Simulation summary

ordered Sn<sub>0.25</sub>Si<sub>0.75</sub>C (space group P3m1); GFN1-xTB (tight binding); bulk modulus: 198 GPa
B<sub>6</sub>N<sub>5</sub>P (space group Cm), (001)-plane biaxial strain: -0.8%; DFT-LDA; D(E) averaged from about 0.4 eV below to about 0.4 eV above E<sub>F</sub>: 0.110 states/eV per atom
ScInO3 (space group R3c); GGA-PBEsol; bulk modulus: 175 GPa
ordered MgS<sub>0.5</sub>Se<sub>0.5</sub> (space group P3m1); GGA-PBEsol (remark: doubtful: it includes the strain energy of another functional's geometry); heat of formation: -1.3 eV per atom